Formula & Space group & Case & Method & Mean strain normal to the load axis [%] \\
\hline
Hg3BiI3 & Pm & -4.5% uniaxial strain along [010] & r²SCAN & 1.955 \\
TiSn₂S₃Se₃ & R3 & ε_[112̄0] = -1%, uniaxial & HSE06+D3 & 0.238 \\
CrV2WN4 & P-6m2 & -3% uniaxial strain along [0001] & r²SCAN & 0.666 \\
AgCu & P4/mmm & -0.75% uniaxial strain along [110] & r²SCAN & 0.293 \\
MgPb₃S₂SeTe & I4mm & ε_[110] = +0.8%, uniaxial & r²SCAN & -0.267 \\
HfN & P63/mmc & -1.5% uniaxial strain along [0001] & r²SCAN & 0.257 \\
Ba₂PtNi₃ & R3̄m & ε_[0001] = +1%, uniaxial & r²SCAN & -0.365 \\
Zr2Si & I4/mcm & +1.2% uniaxial strain along [110] & r²SCAN & -0.270 \\
La₂STeH₂ & P3̄m1 & ε_[11̄00] = +1%, uniaxial & HSE & -0.209 \\
Ge₂BiSc₃Te₈ & Pm & ε_[010] = +1.5%, uniaxial & r2SCAN+rVV10 & -0.459 \\
beta-quartz SiO₂ & - & ε_[0001] = +2.4%, uniaxial & HSE & -0.978 \\
trigonal BaSi2 & P-3m1 & -1% uniaxial strain along [1-100] & r²SCAN & 0.287 \\
Rb3NiO2 & P42/mnm & +1.5% uniaxial strain along [110] & r²SCAN & -0.488 \\
LuPt₂Al₂ & P4/nmm & ε_[110] = +2%, uniaxial & r²SCAN & -0.647 \\
ordered BaZn₃.₅Cd₀.₅ & P4̄m2 & ε_[110] = +1%, uniaxial & r²SCAN & -0.509 \\
Zr₃GeO₈ & I4̄2m & ε_[001] = -1.6%, uniaxial & HSE & 0.322 \\
Al₇As₄Sb₃ & R3 & ε_[0001] = +2.4%, uniaxial & HSE & -0.459 \\
Ta₅C₃P₂ & R3̄m & ε_[0001] = -3%, uniaxial & r²SCAN & 1.081 \\
famatinite-type In₀.₇₅Ga₀.₂₅As & - & ε_[001] = -1.5%, uniaxial & r²SCAN & 0.521 \\
Al6Si5 & R-3c & +1% uniaxial strain along [0001] & HSE & -0.226 \\
1T-TaS₂ & - & ε_[112̄0] = -0.75%, uniaxial & r2SCAN+D3(BJ) & 0.168 \\
Pt₂Al₃ & P3̄m1 & ε_[112̄0] = -1%, uniaxial & r²SCAN & 0.291 \\
TiNb₃CN₃ & P3m1 & ε_[112̄0] = -3.6%, uniaxial & r²SCAN & 1.060 \\
BaCaMnCoO₅ & I4/mmm & ε_[001] = -1%, uniaxial & r²SCAN & 0.268 \\